Computed values

| Formula | Space group | Case | Method | Result |
|---|---|---|---|---|
| SrY2Te4 | P2/m | (110) surface | r²SCAN+rVV10 | surface energy γ 0.6 J/m2 |
| Al2Si5C5N2 | R3m | - | r²SCAN+rVV10 | magnetic moment 0.0 μB per atom |